formula; symmetry; system; theory; remark; result; experiment
SrCoGa5; P4/mmm, #123; Ba atom occupying a Sr lattice site, on 1 of 4 sublattice sites; HSE12s; -; density of states N(E) averaged over approximately E_F ± 0.4 eV 0.339 states/eV per atom; -
ZrSn2S6; P-31m; -; GW (G0W0@PBE); -; theoretical energy band gap 1.61 eV; -
W2RuNi(100) surface; I4/mmm, #139; 7.6 Å thin film; MS1; doubtful: it includes the strain energy of another functional's geometry; surface energy 3.46 J m-2; -
Fe2SiGe7As3P5; P1, #1; -; DFT (PBEsol); -; atomic volume 17.7 Å³ per atom; -
Al2S3; I41md; -; r2SCAN meta-GGA; -; "mass density 2.083 g/cm^3; mean nearest-neighbour distance 2.228 Å; a 6.732 Å; c-axis lattice parameter 10.57 Å; average distance d_avg from Al to the 4 nearest atoms 2.270 Å"; Al2S3 (wurtzite): density = 2550 kg/m³, or 2.55 g/cm³
Bi2S2Se; -; free-standing 2D crystal; rMS-RPBEl; -; E_vac − E_VBM 6.34 eV; -
Y2Hf4C3N3; P2/m, #10; -; DFT (PBEsol); -; atomic volume 12.7 Å³ per atom; -
BaRh2GaAs; I4mm, #107; Bi atom occupying an As lattice site, on 1 of 5 sublattice sites; r2SCAN meta-GGA; -; substitutional energy 1.46 eV; -
Mn2NiPtS4O16; C2/m, #12; -; HSE06 hybrid DFT; -; theoretical energy band gap 3.07 eV; -
Ti3TaN; Pm-3m, #221; S atom occupying a N lattice site, on 1 of 8 sublattice sites; r2SCAN+SOC; -; substitutional energy 2.01 eV; -
ZrRuSb; F-43m; (110) surface, 15.5 Å film; r2SCAN+SOC; doubtful: it includes the strain energy of another functional's geometry; surface energy 1.45 J m-2; -
MgLaPt; P4/nmm, #129; Ag atom occupying a Mg lattice site, on 1 of 8 sublattice sites; TM; doubtful: it includes the strain energy of another functional's geometry; substitutional energy 0.12 eV; -
V7W6(10-11) surface; R-3m, #166; 8.4 Å thin film; r2SCAN meta-GGA; -; surface energy 3.19 J m-2; -
Hf2S3(010) surface; C2/m, #12; 15.9 Å thin film; HSE06 hybrid DFT; -; theoretical energy band gap 0.00 eV; -
ScCuGe(10-10) surface; P-62m, #189; 22.3 Å thin film; r2SCAN+SOC; doubtful: it includes the strain energy of another functional's geometry; surface energy 1.79 J m-2; -
Mg4MnPd5; P4/mmm; -; HSE06 hybrid DFT; not the ground state; net spin moment 0.48 μB/atom; -